1. amorphous HfO₂ surface with 6.7 OH groups per nm², band of the antisymmetric Hf-O stretch of OH bonded to two Hf (mixed with the bend of OH bonded to two Hf; the higher in wavenumber of 2 such; one mode per cell) at the reacting site before the step O-HfCl3* + H2O → O-HfCl2(OH)* + HCl (earlier: HfCl4 binds at O-H and loses Cl as HCl), 1.2 nm² cell: rev-vdW-DF2 (remark: not checked against measurements; one small patch, and a learned potential made the glass; less sure, as it couples to atoms that were held) infrared intensity (per cell, field normal to the surface) 22 km/mol
2. amorphous InGaZnO₄ surface with 6.9 OH groups per nm², band of the O-H stretch of hydrogen-bonded OH bonded to Sn (one mode per cell) at the reacting site after the step O-SnMe3* + H2O → O-SnMe2(OH)* + CH4 (earlier: SnMe4 binds at O-H and loses Me as CH4), 1.2 nm² cell: r2SCAN+rVV10 (remark: not checked against measurements; one small patch, and a learned potential made the glass; the product may have lower forms) infrared intensity (per cell, field normal to the surface) 14 km/mol
3. Si(100)-(2×1), with one H on each dimer atom, band of the wag of CH2 bonded to C and Si (mixed with the rock of CH3 bonded to C; one mode per cell) at the reacting site after the step Si-H* + Si(nPr)Cl3 → Si-Si(nPr)Cl2* + HCl, 1.2 nm² cell: DFT (PBEsol) (remark: not checked against measurements; the product may have lower forms) infrared intensity (per cell, field normal to the surface) 0.6 km/mol
4. β-Si₃N₄(101̄0) with NH₂ and NH coverages of 4.5 and 4.5 nm⁻², band of the N-H stretch of hydrogen-bonded NH bonded to Hf and Si (one mode per cell) at the reacting site after the step N-H* + HfCl4 → N-HfCl3* + HCl, 1.3 nm² cell: DFT (PBEsol) (remark: not checked against measurements; the product may have lower forms) infrared intensity (per cell, field normal to the surface) 1.2 km/mol
5. SiO₂(101) (α-cristobalite, 4.9 single silanols/nm²), band of the bend of OH bonded to Ge (the higher in wavenumber of 2 such; one mode per cell) at the reacting site after the step Ge-O-H* + HfCl4 → Ge-O-HfCl3* + HCl (earlier: GeCl4 binds at O-H and loses Cl as HCl, then H2O replaces the grafted group's Cl with OH, releasing HCl (three times)), 1.6 nm² cell: DFT (PBEsol) (remark: not checked against measurements; the product may have lower forms) infrared intensity (per cell, field normal to the surface) 6.6 km/mol
6. adsorbate-free Ru(0001), band of the C-H stretch of CH2 bonded to three Ru (the lower in wavenumber of 2 such; one mode per cell) at the reacting site after the step Me* → CH2* + H* (earlier: Me is adsorbed alone), 1.0 nm² cell: DFT (PBEsol) (remark: not checked against measurements; the product may have lower forms) infrared intensity (per cell, field normal to the surface) 0.2 km/mol
7. clean (100) face of germanium with p(2×2)-ordered buckled dimers, band of the umbrella of CH3 bonded to N (2 modes per cell) at the reacting site after the step SiMe3(NMe2) → SiMe3* + NMe2*, 1.3 nm² cell: DFT (PBEsol) (remark: not checked against measurements; the product may have lower forms) infrared intensity (per cell, field normal to the surface) 2.5 km/mol
8. TiN(111), with a full layer of O in the places of the next N, band of the symmetric Ti-O stretch of O bonded to three Ti (the higher in wavenumber of 2 such; one mode per cell), 0.9 nm² cell: rev-vdW-DF2 (remark: not checked against measurements; an idealized termination) infrared intensity (per cell, field normal to the surface) 120 km/mol
9. adsorbate-free Co(0001), band of the up-and-down vibration of H bonded to three Co (one mode per cell) at the reacting site after the step aniline → NHPh* + H* (aniline dissociates at a bond to H), 0.8 nm² cell: rev-vdW-DF2 (remark: not checked against measurements; the product may have lower forms) infrared intensity (per cell, field normal to the surface) 0.9 km/mol
10. hydroxyl-terminated hexagonal La₂O₃(0001) with a surface OH density of 10.0 nm⁻², band of the O-H stretch of hydrogen-bonded OH bonded to Hf and two La (one mode per cell) at the reacting site before the step O-H* + O-HfCl3* → (O)2HfCl2* + HCl (earlier: HfCl4 binds at O-H and loses Cl as HCl), 1.2 nm² cell: r2SCAN+rVV10 (remark: not checked against measurements; one of several forms of this termination) infrared intensity (per cell, field normal to the surface) 0.0 km/mol
11. Si0.5Ge0.5(100)-(2×1), with one H on each dimer atom, band of the symmetric C-H stretch of CH3 bonded to Si (3 modes per cell) at the reacting site after the step Si-H* + SiMe3(NMe2) → Si-SiMe3* + HNMe2, 1.2 nm² cell: r2SCAN+rVV10 (remark: not checked against measurements; one random arrangement of the alloy; the product may have lower forms) infrared intensity (per cell, field normal to the surface) 6.4 km/mol
12. bare Ir(111), band of the Ir-H stretch of IrH bonded to 9 Ir and Si (one mode per cell) at the reacting site after the step SiH2Cl* → SiH2* + Cl* (earlier: SiH2Cl2 dissociates at its bond to Cl), 1.0 nm² cell: r2SCAN+rVV10 (remark: not checked against measurements; one H had left the Si atom beforehand, which the equation doesn't show; the product may have lower forms) infrared intensity (per cell, field normal to the surface) 1.2 km/mol
13. adsorbate-free Rh(111), band of the rock of CH3 bonded to In (the 3rd highest in wavenumber of 3 such; 2 modes per cell) at the reacting site after the step InMe3 → InMe2* + Me*, 1.0 nm² cell: r2SCAN+rVV10 (remark: not checked against measurements; the product may have lower forms) infrared intensity (per cell, field normal to the surface) 0.6 km/mol
14. adsorbate-free W(110), band of the antisymmetric deformation of CH3 bonded to Si (2 modes per cell) at the reacting site after the step SiMe3(NMe2) → SiMe3* + NMe2*, 1.1 nm² cell: DFT (PBEsol) (remark: not checked against measurements; the product may have lower forms) infrared intensity (per cell, field normal to the surface) 0.3 km/mol
15. adsorbate-free Mo(110), band of the C-H stretch of CH bonded to two C and two Mo (mixed with the antisymmetric C-H stretch of CH3 bonded to C; one mode per cell) at the reacting site after the step Pt(MeCp)Me3 → Pt(MeCp)Me2* + Me*, 1.1 nm² cell: rev-vdW-DF2 (remark: not checked against measurements; other bonds also changed, which the equation doesn't show; the product may have lower forms) infrared intensity (per cell, field normal to the surface) 0.0 km/mol
16. hydroxyl-terminated α-Al₂O₃(0001) (15.3 μ-OH/nm²), band of the bend of OH bonded to two Al (mixed with the bend of OH bonded to two Al and Ru; the lower in wavenumber of 2 such; one mode per cell) at the reacting site after the step O-H* + Ru(EtCp)2 → O-Ru(EtCp)* + EtCpH, 1.4 nm² cell: rev-vdW-DF2 (remark: not checked against measurements; the product may have lower forms; less sure, as it couples to atoms that were held) infrared intensity (per cell, field normal to the surface) 4.3 km/mol